Calculated properties

compound; symmetry; system; functional; remark; result
silicon carbide; F4̄3m, No. 216; substitutional Ti on the Si site at the C-core 90° Shockley partial, Burgers vector 1/6⟨112⟩, line along ⟨110⟩, glide plane (111), core structure: glide set, with the double-period reconstruction, one defect per 12.3 Å of line; r2SCAN; -; "distance from Ti to its nearest atom (at the core, charge 0) 1.96 Å; Löwdin charge of Ti (at the core, charge 0) 1.18 e; distance of its best site from the core's centre (charge 0) 0.7 Å; excess Voronoi volume of its best site in the clean core (charge 0) 5.1 %"
interstitial Ti in amorphous HfAl₂O₅; -; charge +1, mean over cells' lowest sites; r2SCAN; "this method missed its lab check; a learned potential made the glass; charge or spin leaves the guest in some cells"; distance from Ti to its nearest atom 1.95 Å